{"compound": "thermal ALD cycle Co(acac)3 → SiH4 → H2 for CoSi2 on the Si-terminated (111) face of CoSi2", "system": "doses: 10 Pa for 2 s then 100 Pa for 10 s then 100 Pa for 10 s, with 5 s purges, acac: acetylacetonate", "method": "a mean-field microkinetic model on optB88-vdW//rev-vdW-DF2 (worse than guessing on published processes)", "remark": "this model missed its lab check; growth from the precursor alone may be false; the model has no sink for the precursor's carbon, so any that stays limits growth; no growth of CoSi2, with solid SiO2 favoured; that may be false, as this functional puts deposition too far uphill", "net per-cycle Co growth at 100 °C [atoms/nm²]": 0.00, "net per-cycle Si growth at 100 °C [atoms/nm²]": 0.00, "net per-cycle Co growth at 400 °C [atoms/nm²]": 0.032, "net per-cycle Si growth at 400 °C [atoms/nm²]": 0.064}